{"compound": "cubic Ba4ZnGa12Ge4P6", "space_group": "I-43m, cubic", "system": "temperature: 600, bands: hse06, carriers: electrons, doping: 19", "method": "derived from AMSET without the carriers' screening of phonons (r²SCAN's bands fitted to HSE06's, with spin-orbit coupling), and from the phonons' Boltzmann equation (r²SCAN)", "maximum n-type thermoelectric figure of merit at 600 K (κL scaled from 300 K)": 1.17}
{"compound": "tetragonal Cu2MgO4", "space_group": "I41/amd, tetragonal", "method": "derived from AMSET without the carriers' screening of phonons (r²SCAN's bands fitted to HSE06's, with spin-orbit coupling), and from the phonons' Boltzmann equation (r²SCAN+U)", "maximum n-type thermoelectric figure of merit at 600 K (κL scaled from 300 K)": 0.070}
{"compound": "AgAs2", "space_group": "P21/c", "system": "temperature: 300", "method": "derived from AMSET without the carriers' screening of phonons (r²SCAN's bands fitted to HSE06's, with spin-orbit coupling), and from the phonons' Boltzmann equation (r²SCAN)", "maximum n-type thermoelectric figure of merit at 600 K (κL scaled from 300 K)": 2.72}
{"compound": "tetragonal MgAl2SnSb4", "space_group": "I-4, tetragonal", "system": "temperature: 300", "method": "derived from AMSET without the carriers' screening of phonons (r²SCAN's bands fitted to HSE06's, with spin-orbit coupling), and from the phonons' Boltzmann equation (r²SCAN+rVV10)", "maximum n-type thermoelectric figure of merit at 600 K (κL scaled from 300 K)": 0.26}
{"compound": "Ba2SrNi3O9", "space_group": "R-3c", "system": "temperature: 300", "method": "derived from AMSET without the carriers' screening of phonons (r²SCAN's bands fitted to HSE06's, with spin-orbit coupling), and from the phonons' Boltzmann equation (r²SCAN+U+rVV10)", "maximum n-type thermoelectric figure of merit at 600 K (κL scaled from 300 K)": 0.15}
{"compound": "NaAlSb4", "space_group": "Pnma", "system": "temperature: 300", "method": "derived from AMSET without the carriers' screening of phonons (r²SCAN's bands fitted to HSE06's, with spin-orbit coupling), and from the phonons' Boltzmann equation (r²SCAN+rVV10)", "maximum n-type thermoelectric figure of merit at 600 K (κL scaled from 300 K)": 1.28}
{"compound": "tetragonal TlInSe2", "space_group": "I4/mcm, tetragonal", "system": "temperature: 300", "method": "derived from AMSET without the carriers' screening of phonons (r²SCAN's bands fitted to HSE06's, with spin-orbit coupling), and from the phonons' Boltzmann equation (r²SCAN+rVV10)", "maximum n-type thermoelectric figure of merit at 600 K (κL scaled from 300 K)": 0.43}
{"compound": "tetragonal Sr4BiAsO", "space_group": "I4mm, tetragonal", "method": "derived from AMSET without the carriers' screening of phonons (r²SCAN's bands fitted to HSE06's, with spin-orbit coupling), and from the phonons' Boltzmann equation (r²SCAN+rVV10)", "maximum n-type thermoelectric figure of merit at 600 K (κL scaled from 300 K)": 0.16}